{"compound": "ordered Li₃OCl₀.₅Br₀.₅", "space_group": "P4/mmm", "system": "+3.6% [001] uniaxial strain", "method": "PBEsol+D3(BJ)", "energy relative to the unstrained cell [meV/atom]": 4.036, "uniaxial stress, positive in tension [GPa]": 3.011}
{"compound": "ceria (CeO₂)", "space_group": "Fm3̄m", "system": "ε_biax = +1% in the (111) plane", "method": "DFT (PBEsol)", "energy relative to the unstrained cell [meV/atom]": 1.767, "mean in-plane stress, positive in tension [GPa]": 2.406}
{"compound": "PbGePBr", "space_group": "Pmn2₁", "system": "ε_biax = +2% in the (010) plane", "method": "DFT-LDA", "energy relative to the unstrained cell [meV/atom]": 5.055, "mean in-plane stress, positive in tension [GPa]": 1.643}
{"compound": "ordered In₀.₅Ga₀.₅Se₀.₂₅Te₀.₇₅", "space_group": "Fmm2", "system": "strained +5.4% in shear between [010] and [100]", "method": "DFT (PBE)", "energy relative to the unstrained cell [meV/atom]": 3.730, "shear stress [GPa]": 0.748}
{"compound": "GeTiO4", "space_group": "F-43m", "system": "-3% biaxial strain in the (001) plane", "method": "DFT (PBE)", "energy relative to the unstrained cell [meV/atom]": 9.419, "mean in-plane stress, positive in tension [GPa]": -2.074}
{"compound": "CrOsO6", "space_group": "P4/mbm", "system": "+1% biaxial strain in the (001) plane, other dimensions held", "method": "PET-OMat-S (machine-learned potential)", "energy relative to the unstrained cell [meV/atom]": 1.634, "mean in-plane stress, positive in tension [GPa]": 2.380}
{"compound": "ordered Sn₀.₁₂₅Ge₀.₁₂₅Si₀.₇₅", "space_group": "R3m", "system": "(0001)-plane biaxial strain: +3.6%, cell clamped out of plane", "method": "DFT (PBE)", "energy relative to the unstrained cell [meV/atom]": 31.90, "mean in-plane stress, positive in tension [GPa]": 5.832}
{"compound": "AuAgHg₂", "space_group": "Pmm2", "system": "ε_biax = -1.5% in the (001) plane", "method": "DFT (PBEsol)", "remark": "doubtful", "energy relative to the unstrained cell [meV/atom]": 2.752}
{"compound": "ordered Ge₀.₁Si₀.₉", "space_group": "R3m", "system": "+0.8% [0001] uniaxial strain", "method": "PET-OMAD-S (machine-learned potential)", "energy relative to the unstrained cell [meV/atom]": 0.617, "uniaxial stress, positive in tension [GPa]": 1.204}
{"compound": "spinel Si₃N₄", "system": "ε_biax = -2.4% in the (001) plane", "method": "PET-OMat-S+D3(BJ) (machine-learned potential)", "energy relative to the unstrained cell [meV/atom]": 18.87, "mean in-plane stress, positive in tension [GPa]": -15.87}
{"compound": "AuCuSn2", "space_group": "C2/m", "system": "-1% uniaxial strain along [001]", "method": "PET-OMAD-S (machine-learned potential)", "energy relative to the unstrained cell [meV/atom]": 0.665, "uniaxial stress, positive in tension [GPa]": -1.123}
{"compound": "ordered Sn₀.₅Ge₀.₅Se₀.₈₇₅Te₀.₁₂₅", "space_group": "Pm", "system": "+2% [100] uniaxial strain", "method": "rVV10", "energy relative to the unstrained cell [meV/atom]": 0.658, "uniaxial stress, positive in tension [GPa]": 0.370}
{"compound": "YSc6AlN8", "space_group": "C2/m", "system": "+1.6% uniaxial strain along [001], other dimensions held", "method": "PET-OMAD-S (machine-learned potential)", "energy relative to the unstrained cell [meV/atom]": 3.347, "uniaxial stress, positive in tension [GPa]": 5.757}
{"compound": "InN", "space_group": "F4̄3m", "system": "+1.5% [110] uniaxial strain", "method": "PET-OMat-S (machine-learned potential)", "energy relative to the unstrained cell [meV/atom]": 1.783, "uniaxial stress, positive in tension [GPa]": 2.299}
{"compound": "Ba2YGaTe5", "space_group": "Cmc21", "system": "-3.6% uniaxial strain along [001]", "method": "CHGNet 0.3.0+D3(BJ) (machine-learned potential)", "energy relative to the unstrained cell [meV/atom]": 1.179, "uniaxial stress, positive in tension [GPa]": -0.287}
{"compound": "TaMo₃As₄", "space_group": "Cmc2₁", "system": "strained +6.75% in shear between [001] and [010]", "method": "PET-MAD-S 1.6 (machine-learned potential)", "energy relative to the unstrained cell [meV/atom]": 26.54, "shear stress [GPa]": 7.690}
{"compound": "MoS₂", "system": "atomically thin sheet, biaxial in-plane strain ε = -1%", "method": "PET-OMat-S (machine-learned potential)", "energy relative to the unstrained cell [meV/atom]": 2.139, "mean in-plane stress, positive in tension [N/m]": -1.136}
{"compound": "TlTaO4", "space_group": "Cmc21", "system": "+0.8% biaxial strain in the (001) plane", "method": "DFT (PBE)", "energy relative to the unstrained cell [meV/atom]": 1.286, "mean in-plane stress, positive in tension [GPa]": 1.982}
{"compound": "BaSr₂Ti₃O₉", "space_group": "Cmmm", "system": "ε_biax = -1% in the (001) plane", "method": "rigid-ion Morse (force field)", "energy relative to the unstrained cell [meV/atom]": 1.894, "mean in-plane stress, positive in tension [GPa]": -2.513}
{"compound": "alpha-ThSi2-type LaSi₂", "system": "strained +2.25% in shear between [110] and [001]", "method": "MACE-MPA-0 (machine-learned potential)", "energy relative to the unstrained cell [meV/atom]": 1.694, "shear stress [GPa]": 1.133}
{"compound": "Be₅Hf", "space_group": "P6/mmm", "system": "strained +4.5% in shear between [11̄00] and [0001]", "method": "MACE-MPA-0 (machine-learned potential)", "energy relative to the unstrained cell [meV/atom]": 8.900, "shear stress [GPa]": 6.262}
{"compound": "Au3Cu", "space_group": "Pm-3m", "system": "+1% biaxial strain in the (001) plane", "method": "PET-OMat-S (machine-learned potential)", "energy relative to the unstrained cell [meV/atom]": 0.606, "mean in-plane stress, positive in tension [GPa]": 0.591}
{"compound": "Ba₂ScTaO₆", "space_group": "P4/mmm", "system": "+1.5% [100] uniaxial strain", "method": "SevenNet-l3i5 (machine-learned potential)", "energy relative to the unstrained cell [meV/atom]": 2.401, "uniaxial stress, positive in tension [GPa]": 3.477}
{"compound": "10H-SiC", "space_group": "P3m1", "system": "+1% [11̄00] uniaxial strain", "method": "r2SCAN meta-GGA", "energy relative to the unstrained cell [meV/atom]": 1.571, "uniaxial stress, positive in tension [GPa]": 4.941}